Computed values

Ce2Ni2Zn intermetallic [Immm, orthorhombic] was studied in r2SCAN+rVV10, where its volume equals 18.2 Å³/atom.

Sn3WO6 (tin tungsten oxide) [C2/c, monoclinic] was studied in r2SCAN+U, where its volume equals 16.9 Å³/atom.